Formula & Space group & expt. & Method & Result \\
\hline
6H-ZnS & - & ZnS (cubic, F-43m): zone-centre LO phonon 352 cm⁻¹ (300 K); ZnS (phase not stated): Debye temperature 336 K (from elastic constants extrapolated to 0 K) & DFT (r2SCAN) & phonon cut-off frequency ν$_{max}$ 343 cm-1; maximum longitudinal phonon frequency at the Gamma point 343 cm-1; mean phonon frequency 214 cm-1; Debye temperature from the mean phonon frequency 411 K; largest phonon DOS gap 66 cm-1; zero-point energy 39.8 meV atom⁻¹ \\
Zn$_{2}$SnSe$_{4}$ & No. 82 & - & r2SCAN+rVV10 & phonon cut-off frequency ν$_{max}$ 262 cm-1; maximum longitudinal phonon frequency at the Gamma point 260 cm-1; mean phonon frequency 147 cm-1; Debye temperature from the mean phonon frequency 283 K; largest phonon DOS gap 13 cm-1; zero-point energy 27.4 meV atom⁻¹ \\
CuPt2S4 & P2/m & - & DFT (r2SCAN) & phonon cut-off frequency ν$_{max}$ 399 cm-1; mean phonon frequency 233 cm-1; Debye temperature from the mean phonon frequency 446 K; largest phonon DOS gap 35 cm-1; zero-point energy 43.2 meV atom⁻¹; constant-volume specific heat (Cv, 298 K) 0.266 J/(g K) \\
RuSbO₄ & P2₁/c & - & DFT (r2SCAN) & phonon cut-off frequency ν$_{max}$ 750 cm-1; maximum longitudinal phonon frequency at the Gamma point 750 cm-1; mean phonon frequency 399 cm-1; Debye temperature from the mean phonon frequency 765 K; largest phonon DOS gap 107 cm-1; zero-point energy 74.2 meV atom⁻¹ \\
Sr$_{6}$CaSn(BO$_{3}$)$_{6}$ & No. 148 & - & DFT (r2SCAN) & phonon cut-off frequency ν$_{max}$ 1373 cm-1; maximum longitudinal phonon frequency at the Gamma point 1373 cm-1; mean phonon frequency 471 cm-1; Debye temperature from the mean phonon frequency 903 K; largest phonon DOS gap 215 cm-1; zero-point energy 87.5 meV atom⁻¹ \\
Ca$_{2}$Ge & No. 62 & - & DFT (r2SCAN) & phonon cut-off frequency ν$_{max}$ 242 cm-1; mean phonon frequency 145 cm-1; Debye temperature from the mean phonon frequency 278 K; largest phonon DOS gap 0 cm-1; zero-point energy 27.0 meV atom⁻¹; constant-volume specific heat (Cv, 298 K) 0.468 J/(g K) \\
triple perovskite Ba$_{3}$NiNb$_{2}$O$_{9}$ & - & - & r2SCAN+U & phonon cut-off frequency ν$_{max}$ 798 cm-1; maximum longitudinal phonon frequency at the Gamma point 787 cm-1; mean phonon frequency 306 cm-1; Debye temperature from the mean phonon frequency 587 K; largest phonon DOS gap 65 cm-1; zero-point energy 56.9 meV atom⁻¹ \\
soluble anhydrite (CaSO$_{4}$) & No. 180 & - & DFT (r2SCAN) & phonon cut-off frequency ν$_{max}$ 1231 cm-1; maximum longitudinal phonon frequency at the Gamma point 1231 cm-1; mean phonon frequency 488 cm-1; Debye temperature from the mean phonon frequency 937 K; largest phonon DOS gap 337 cm-1; zero-point energy 90.8 meV atom⁻¹ \\
Sr$_{3}$GaRhO$_{6}$ & No. 167 & - & DFT (r2SCAN) & phonon cut-off frequency ν$_{max}$ 640 cm-1; maximum longitudinal phonon frequency at the Gamma point 640 cm-1; mean phonon frequency 299 cm-1; Debye temperature from the mean phonon frequency 573 K; largest phonon DOS gap 0 cm-1; zero-point energy 55.6 meV atom⁻¹ \\
Sc(NH3)Br3 & P-1 & - & r2SCAN+rVV10 & phonon cut-off frequency ν$_{max}$ 3494 cm-1; maximum longitudinal phonon frequency at the Gamma point 3494 cm-1; mean phonon frequency 764 cm-1; Debye temperature from the mean phonon frequency 1465 K; largest phonon DOS gap 1704 cm-1; zero-point energy 142.0 meV atom⁻¹ \\
MgBeSn2As4 & I-4 & - & r2SCAN+rVV10 & phonon cut-off frequency ν$_{max}$ 494 cm-1; maximum longitudinal phonon frequency at the Gamma point 494 cm-1; mean phonon frequency 204 cm-1; Debye temperature from the mean phonon frequency 392 K; largest phonon DOS gap 107 cm-1; zero-point energy 38.0 meV atom⁻¹ \\
κ-Zr$_{9}$Mo$_{4}$O$_{3}$ & - & - & DFT (r2SCAN) & phonon cut-off frequency ν$_{max}$ 472 cm-1; mean phonon frequency 213 cm-1; Debye temperature from the mean phonon frequency 408 K; largest phonon DOS gap 85 cm-1; zero-point energy 39.6 meV atom⁻¹; constant-volume specific heat (Cv, 298 K) 0.288 J/(g K) \\